Computed values

compound & symmetry & system & method & remark & result \\
\hline
rocksalt praseodymium arsenide & - & dilute solid solution of vanadium & r²SCAN+rVV10 & it replaces Pr; with a chemical potential of -3.55 eV for the replaced atom & ΔH_sol (elemental solute reference) 0.66 eV \\
cubic Laves phase lanthanum dialuminide & - & dilute solid solution of molybdenum & r2SCAN meta-GGA & it replaces Al; with a chemical potential of -0.69 eV for the replaced atom & ΔH_sol (elemental solute reference) 0.73 eV \\
TiW₃ & Fm3̄m & dilute solid solution of silicon & r2SCAN meta-GGA & it replaces W; with a chemical potential of -0.11 eV for the replaced atom & ΔH_sol (elemental solute reference) -0.76 eV \\
WGe2 & I4/mmm & dilute Zr solute & r2SCAN meta-GGA & it replaces W; with a chemical potential of 0.0 eV for the replaced atom & ΔH_sol (elemental solute reference) -1.20 eV \\
YNiGa2 & Cmcm & dilute Ir solute & r2SCAN meta-GGA & it replaces Ni; with a chemical potential of -0.46 eV for the replaced atom & ΔH_sol (elemental solute reference) -0.98 eV \\
2H-niobium diselenide & - & dilute solid solution of aluminum & r²SCAN+rVV10 & it replaces Nb; with a chemical potential of -2.67 eV for the replaced atom & ΔH_sol (elemental solute reference) -0.44 eV \\
TmMn12 & I-4m2 & dilute Sn solute & r2SCAN meta-GGA & it replaces Mn; with a chemical potential of 0.0 eV for the replaced atom & ΔH_sol (elemental solute reference) -0.15 eV \\
ScZrMo₄ & F4̄3m & dilute solid solution of indium & r2SCAN meta-GGA & it replaces Mo; with a chemical potential of 0.0 eV for the replaced atom & ΔH_sol (elemental solute reference) 0.37 eV \\
rhombohedral antimony & R3̄m & dilute solid solution of zirconium & r²SCAN+rVV10 & it replaces Sb & ΔH_sol (elemental solute reference) 0.30 eV; dissolution energy at saturation 2.29 eV; misfit volume ΔV -9.4 Å³ per solute atom \\
CoNi3Si8 & Pm-3m & dilute B solute on Si's site & r2SCAN meta-GGA & with a chemical potential of -0.21 eV for the replaced atom & ΔH_sol (elemental solute reference) 1.33 eV \\
EuZrSe3 & Pnma & dilute Si solute & r2SCAN meta-GGA & it replaces Zr; with a chemical potential of -3.01 eV for the replaced atom & ΔH_sol (elemental solute reference) 1.03 eV \\
A15 trivanadium silicide & Pm3̄n & dilute solid solution of barium & r2SCAN meta-GGA & it replaces Si; with a chemical potential of -1.87 eV for the replaced atom & ΔH_sol (elemental solute reference) 4.82 eV \\